{"compound": "cubic GaAs", "system": "gallium-site manganese, charge state -1, 5 unpaired electrons, free-carrier scattering neglected, defect concentration 1 × 10²⁰ cm⁻³", "method": "HSE06 (partly with r2SCAN force constants) + T-matrix and Boltzmann transport", "remark": "the same calculation in r2SCAN missed its lab check on dopants that give free carriers; the defect's scattering is probably a little low; leaves out scattering by the defect's spin or reorientation", "reduction of the lattice thermal conductivity at 300 K [%]": 29, "added thermal resistivity at 300 K [m K/kW]": 8.9}
{"compound": "C", "space_group": "Fd-3m", "system": "Se on C's site, neutral, 1e20 defects/cm³", "method": "r2SCAN + T-matrix and Boltzmann transport", "remark": "this method missed its lab check", "reduction of the lattice thermal conductivity at 300 K [%]": 85, "added thermal resistivity at 300 K [m K/kW]": 2.4}
{"compound": "4H-SiC", "system": "carbon-site zinc, 4H crystal, h site of the C sublattice, uncharged defects, spin 2S = 2, n_def = 1×10²⁰ cm⁻³, mean over all directions", "method": "r2SCAN + T-matrix and Boltzmann transport", "remark": "this method missed its lab check; leaves out scattering by the defect's spin or reorientation; may not be converged in the phonon mesh", "reduction of the lattice thermal conductivity at 300 K [%]": 70, "added thermal resistivity at 300 K [m K/kW]": 5.5}
{"compound": "zinc indium gallium oxide ZnInGaO4", "space_group": "No. 160", "system": "indium-site platinum, ordered cell, q = +1, no phonon-electron scattering, n_def = 1e20 cm⁻³, isotropic average", "method": "r2SCAN + T-matrix and Boltzmann transport", "remark": "this method missed its lab check on dopants that give free carriers; the defect's scattering is probably a little low; the real, disordered material conducts heat much less well; probably a little high, from the phonon mesh", "reduction of the lattice thermal conductivity at 300 K [%]": 8.6, "added thermal resistivity at 300 K [m K/kW]": 3.8}